Task: estimate the r²SCAN shifted to the HSE06 gap result for LiAgPa2S6 [R3].
Answer: long-wavelength index of refraction 2.82, electronic dielectric constant 7.96, refractive index at a wavelength of 589 nm 3.69, long-wavelength birefringence 0.078, optical anisotropy Δn (589 nm) 0.155 and energy at which direct absorption first reaches 1 per micrometre 2.17 eV

Q: What does r²SCAN give for Zn12Bi [I4/mmm]?
A: The volume per atom is 16 Å^3/atom.

Task: estimate the r²SCAN+U result for TlPuV2O8 [C2/m].
Answer: Pu local moment 2.75 μ_B

Task: estimate the r²SCAN+U+rVV10 result for Co(O2)F2 [P2/c].
Answer: hole DOS mass mdh 31 m₀, VB effective density of states at room temperature 4.2e+21 cm^-3 and separation of the two highest valence bands in the VBM spin channel 0.00 eV

Task: estimate the r²SCAN+U result for Cs4NpF10 [I4/m].
Answer: energy separation between the spin-up and spin-down valence band maxima 0.03 eV and opposite-spin conduction band edge above the CBM 0.85 eV

Q: What does r²SCAN give for ZrFeP [P4/nmm]?
A: The average spin moment per Fe atom including induced moments is 2.35 μ_B.

Q: What does r²SCAN give for Mg2IrGe2 [P4/mbm]?
A: The free-carrier plasma frequency is 3.83 eV, the vF,rms is 8.09 ×10⁵ m/s, the figure of merit ρ0λ is 27.2 ×10⁻¹⁶ Ω m², the smallest principal plasma frequency is 3.28 eV, the ħω_p (max) is 4.75 eV and the ρ × λ (best axis) is 18.1 ×10⁻¹⁶ Ω m².

Task: estimate the r²SCAN+rVV10 result for Cd4SeS3 [Pmn21].
Answer: B/G 3.95, longitudinal wave velocity 4.02 km s⁻¹, sound velocity vT (shear mode) 1.75 km s⁻¹, mean sound speed 1.97 km s⁻¹, Debye temperature TD 199 K and minimum lattice thermal conductivity κ_min 0.48 W/(m K)